Calculated properties

the aqueous conversion of [Ga(C5H8NO2)(H2O)4]²⁺ (octahedral, singlet, ligand bound by 1 amine N and 1 carboxyl O) to [Ga(C5H9NO2)(OH)(H2O)3]²⁺ (trigonal bipyramidal, singlet, ligand bound by 1 carboxyl O, protonated at amine N), balanced by liquid water; ligand, in any protonation state: L-prolinate / LC-ωPBE-D3(BJ)/SMD//B3LYP-D4 with no outer waters (remark: not checked against measurements) / ΔG°(25 °C) 15.8 kJ/mol
wurtzite AlN, (Ca_Al + O_N) complex, charge +1, spin 1/2, about C1 symmetry, nucleus: N with 3 Al at 1.90 to 1.94 Å and 1 Ca at 2.22 Å, with the most spin / PBEsol on HSE06 geometries / a_iso(¹⁴N) 14.9 MHz / ¹⁴N anisotropic hyperfine constant b (A∥ = a + 2b) 24.9 MHz / CQ(¹⁴N) 3.31 MHz / Voronoi spin population of the atom 0.533 electrons
complex of AlH(CH3)Cl with Ti(CH3)Cl3 formed when AlH(CH3)2 and TiCl4 exchange ligands in the gas phase, singlet spin state / ωB97X-D3(BJ) / d(Ti–C) for the bond formed by the reaction 2.04 Å / MBO of the Ti–C bond that forms in the reaction 1.21
(100)-oriented LiF surface, reaction Li* + F* + THF(g) → Li vacancy + LiF(THF)(g) at a top Li atom (originally bonded to 5 F), 1.18 nm² slab cell / HSE06-D3(BJ)//r²SCAN+rVV10 (remark: not checked against measurements) / overall reaction energy per atom removed 3.32 eV
wurtzite GaN [P63mc], B on Ga's site next to Ca on Ga's site, charge -1, Cs symmetry, further mode above the host's phonon bands: the only one, largest on an N with 3 Ga and 1 Ca as neighbours / r²SCAN (remark: the structure may be metastable in r2SCAN) / harm. freq. 762 cm^-1
a shorted capacitor of polar (Pca21) HfO2 (001) between Mo(110) electrodes, 8 cation planes thick, bcc Mo strained to fit the film, abrupt single-domain model, polarization counted from cubic fluorite, with 1/2 O added and 1/2 H added for each outermost cation at its top interface, at the bottom electrode / PBEsol with a finer k-mesh on r²SCAN+rVV10 geometries (remark: the same calculation in r2SCAN+rVV10 missed its lab check; includes any change in the interface's bonding) / electron barrier with polarization pointing away from the electrode minus that with it pointing toward the electrode -0.51 eV
regular Si-O bond near the interface of amorphous-SiO2-supported orthorhombic Hf0.5Zr0.5O2(100), 0.6 Å into the amorphous SiO2 from interface 1, total charge 0, reaction: among the atoms of Si-O + NH3, a step that breaks Hf-O, Hf-O and N-H and forms Hf-O and O-H / r²SCAN+rVV10 (remark: one path at one site in one model; not checked against measurements) / reaction energy 2.49 eV
O vacancy in the vicinity of the a-SiO2/a-La2O3 interface, a-La2O3 side of interface 1, d = 2.4 Å / TASK (remark: one site in one model; the glass itself may hold the carrier; the same calculation in HSE06 missed its lab check) / thermodynamic transition level ε(0/-1) relative to the valence band maximum of amorphous La2O3 3.92 eV
reaction MoO2(acac)2(g) + 6 SiH4(g) → Mo(s) + 2 CH2CCHCCH(g) + 6 SiO(g) + 15 H2(g), acac: acetylacetonate / r²SCAN+rVV10//rev-vdW-DF2 (remark: this method missed its lab check, putting depositions too far uphill) / electronic contribution to the reaction energy 19.42 eV / Gibbs free energy change at 200 °C for gaseous reactants and products each at 1 bar 7.40 eV / Gibbs free energy change at 300 °C for gaseous reactants and products each at 1 bar 5.22 eV / Gibbs free energy change at 400 °C for gaseous reactants and products each at 1 bar 3.02 eV
HfF4(100) with one added HfF4 unit, added Hf atom (originally bonded to 6 F) carrying 3 C2H5 (the surface has 3 F fewer), 1.52 nm² cell / r²SCAN+rVV10 / atomic charge of Hf from Bader analysis 2.33 e / Σq_Bader over the ligands -1.46 e / Δz of the Hf atom (positive outward) 0.95 Å / smallest bond length linking the hafnium atom to the surface 2.19 Å / number of surface atoms still bonded to the Hf atom 2
bare InAs(110), reaction MeOH → OMe* + H* (dissociative adsorption), 1.57 nm² cell / transition-state theory on r²SCAN+rVV10 (remark: this method missed its lab check on barriers) / base-10 logarithm of the rate constant (s⁻¹) at 400 °C, with the adsorbed state as the initial state 2.1
Si–H bond scission by F⁻(aq) in the silicon model cluster Si(SiH3)3–H, no added explicit waters, c(etchant) = 1 mol dm⁻³, via an associative pathway / PBE0-D3(BJ)/SMD//B3LYP-D4 (remark: this method missed its lab check; rough, as its top isn't a saddle; with so few waters the barrier may be far off) / Gibbs free energy barrier at 25 °C (largest rise from the reactants or any preceding minimum) 102.9 kJ/mol / log10 of the pseudo-first-order Eyring rate constant per bond in s⁻¹ at 25 °C and 1 mol/L etchant -5.2
amorphous GaZnO_x (Ga/Zn = 1/2), Zn atom (bonded to 3 O and 1 H; to 4 O without the defect; 1.90 Å from the defect) at an O vacancy holding one H (charge -1; as H on metal; the missing O was bonded to 1 Ga and 3 Zn; nearest metals Zn at 1.8 Å, Zn at 1.9 Å, Ga at 2.3 Å, Zn at 2.4 Å and Zn at 3.3 Å) / LAK on r²SCAN geometries (remark: such values missed their lab check; a learned potential made the glass; metals trap two of the electrons, and in HSE06 such forms are almost never as stable as charge +1; includes a lasting rearrangement of the glass) / electric quadrupole interaction constant C_Q(⁶⁷Zn) 32.4 MHz
amorphous GaZnO_x (Ga/Zn = 1/1), O atom (bonded to 2 Ga and 1 Zn; 3.25 Å from the defect) at an O vacancy (charge 0; the missing O was bonded to 2 Ga and 1 Zn; nearest metals Ga at 1.4 Å, Zn at 1.8 Å, Ga at 2.0 Å, Zn at 3.1 Å and Zn at 3.2 Å) / r²SCAN (remark: not checked against measurements; a learned potential made the glass; with the core hole its sign may differ) / initial-state O 1s core-level binding energy shift relative to the O average in the defect-free film -0.64 eV / initial-state O 1s core-level binding energy shift relative to the same atom in the defect-free structure 0.06 eV
a 3-atom Nb cluster on bare Ge(100), with buckled dimers (p(2×2)), lowest form found, unreacted with the surface / rev-vdW-DF2 (remark: the same calculation in r2SCAN+rVV10 missed its lab check; may include a change of the surface itself; an atom lies within the surface; the flat form isn't level) / per-atom dissociation energy of the supported cluster into isolated adatoms 0.27 eV / ΔE per atom relative to bulk metal 0.95 eV
diamond(111) with complete H termination of the top C atoms, one H each, ordered monolayer of the alkyne C14H26 (C-H* + R-C≡CH → C-CH=CHR*, R = dodecyl), 4.56 molecules/nm², 1 per cell / rev-vdW-DF2 (remark: this kind of calculation missed its lab check; such tilts were far too large) / off-normal tilt of the molecular chains 38 degrees